At the r²SCAN level, Sr3BeN2O (P4/mmm, no. 123) shows an electron effective mass m* of 0.32 m0.

At the SevenNet-l3i5 (machine-learned potential) level, Hf2RuAu (Fm-3m, no. 225) (remark: without LO-TO splitting) shows a highest-frequency Γ mode without LO–TO splitting of 105 cm-1.

At the PET-OMAD-S (machine-learned potential) level, Sr2AgAu3Al6 (P-6m2, no. 187) shows a bulk modulus K of 81 GPa.

At the vdW-DF-C09 level, BaRhGe3 (I4mm, no. 107) shows a density of states N(E) averaged over approximately E_F ± 0.2 eV of 0.383 states/eV per atom.

At the HSEsol level, TaIr7 (Fm-3m) shows a polycrystalline Poisson's ratio ν (Hill average) of 0.227, a v_L (polycrystal) of 5.783 km/s, a transverse acoustic velocity v_T in polycrystalline form of 3.435 km/s and a θ_D^el of 469.0 K.

According to LAK, MgZrGa2 (P4/mmm, no. 123) has a ΔE_f of -0.47 eV per atom.

According to HISS, Mn2N (P63/mmc) has a bulk modulus K of 280 GPa.

According to BEEF-vdW, Mg3ZrIr4 (P4/mmm, no. 123) has a ΔE_f of -0.58 eV per atom.